First-principles data

* Cd<sub>4</sub>Se<sub>3</sub>Te [P3m1], substitutional Sb on the Se site (site 3 of 3), Sb doping level: 8.33%: DFT (PBE) (remark: doubtful: the moment doesn't fit the electron count, so bands are partly filled on this k-mesh) total spin magnetic moment of the cell 0.557 μB, largest atomic spin magnetic moment 0.112 μB
* Ga<sub>3</sub>AsSb<sub>2</sub>(100) surface [I-4m2], 4.2 Å slab: PET-OMat-S (machine-learned potential) surface energy γ 0.4 J/m²
* WSiC2 [R3m]: PET-OMat-S (machine-learned potential) elastic constant C<sub>44</sub> 71.09 GPa, ν<sub>H</sub> 0.328, longitudinal sound velocity v<sub>l</sub> (polycrystalline) 6.287 km s⁻¹, isotropic aggregate V<sub>S</sub> 3.181 km s⁻¹, Θ<sub>D</sub> (elastic) 467.4 K
* MoGe(001) surface [P2<sub>1</sub>3], 5.0 Å slab: DFT (PBE) (remark: doubtful) electron work function 4.5 eV
* tetragonal Fe2As [P4/nmm]: r2SCAN+rVV10 magnetization M 1.7 μB/atom
* TaSiC<sub>2</sub>(10-10) surface [P6<sub>3</sub>mc], 11.1 Å slab: DFT (PBE) density of states N(E) averaged over approximately E<sub>F</sub> ± 0.2 eV 0.290 states/eV per atom
* hexagonal H<sub>2</sub>CdO<sub>2</sub>, neutral interstitial Li atom, 30-atom simulation cell: r2SCAN+D3(BJ) maximum host-atom displacement Δr<sub>max</sub> 0.760 Å
* Mg<sub>4</sub>CdSe<sub>5</sub>(11-20) surface [R3m], 4.3 Å slab: DFT (PBE) surface energy γ 0.3 J/m²
* W2Mo2Te3SSe4 [Pm]: r2SCAN+D3(BJ) density 8.106 g cm⁻³, mean distance to the closest neighbouring atom 2.543 Å, lattice parameter a 5.814 Å, b-axis lattice constant 3.368 Å, cell length c 13.50 Å, lattice parameter β (conventional cell) 90.20 °
* SbVSe4 [P-6m2], Ti substituting for V, under +2% of biaxial strain in the (0001) plane (on the ordered crystal's own axes), 1 in 4: rev-vdW-DF2 substitutional energy -1.2 eV
* Mg<sub>4</sub>ZnO<sub>5</sub>(100) surface [C2/m], 4.3 Å slab: WC CBM depth below vacuum 3.6 eV
* ZnSb<sub>2</sub> [Pa-3]: optB88-vdW density of states N(E) averaged over approximately E<sub>F</sub> ± 0.4 eV 0.490 states/eV per atom
* 2H-tin(IV) sulfide, nanosheet, 4 ML: DFT-LDA ionisation energy 6.7 eV [experimental value: SnS2 (P-3m1): ionisation energy 6.54 eV]
* In<sub>2</sub>AlGaP<sub>3</sub>As [Pmm2]: DFT-LDA volume 23 Å^3/atom
* Mg2Zn4S3Te3 [P3m1], Cl substituting for S (site 2 of 3), 1 in 9: DFT (PBEsol) calculated widest DOS gap near the Fermi level E<sub>F</sub> 0.443 eV, calculated E<sub>LUMO</sub> − E<sub>HOMO</sub> 0.000 eV
* potassium sulphide [Fm-3m], substitutional Cl on the S site, 1-in-8 replacement: DFT (PBEsol) (remark: doubtful: it includes the strain energy of another functional's geometry) substitutional energy 0.0 eV
* titanium, film with its surfaces parallel to the (10-10) planes, thickness ≈ 10 Å, Al substituted for the outermost Ti: DFT (PBEsol) calculated band gap E<sub>g</sub> 0.0 eV
* MgZnSe<sub>2</sub>(11-20) surface [P3m1], 6.1 Å slab: DFT (PBEsol) ionisation energy 6.0 eV
* ZrIrNi<sub>2</sub>Si<sub>4</sub> [Pm]: DFT (PBEsol) average bond length from Ir to its 9 closest atoms 2.589 Å
* tetragonal rutile vanadium dioxide(100) surface, 11.3 Å slab: DFT (PBEsol) (remark: doubtful) spin polarization ratio near the Fermi energy 80.80 %
* W2S3Te [Pmn21], sheet, 2 layers: PBE+D3(BJ) (remark: doubtful) ionisation energy 5.7 eV
* ScSnSe<sub>2</sub>I [I-4m2]: DFT (PBE) lattice parameter a 4.488 Å, cell length c 16.91 Å, density 4.373 g cm⁻³, mean distance to the closest neighbouring atom 2.778 Å, minimum nearest-neighbour distance 2.601 Å
* Ba<sub>2</sub>ZrPbO<sub>6</sub> [Fm-3m], substitutional Rb on the Ba site, 1-in-8 replacement: TPSS calculated widest DOS gap near the Fermi level E<sub>F</sub> 2.235 eV, calculated E<sub>LUMO</sub> − E<sub>HOMO</sub> 0.000 eV
* BiSbSTe<sub>2</sub> [R3m], nanosheet, 1L nanosheet: MACE-MPA-0+D3(BJ) (machine-learned potential) heat of formation -0.1 eV per atom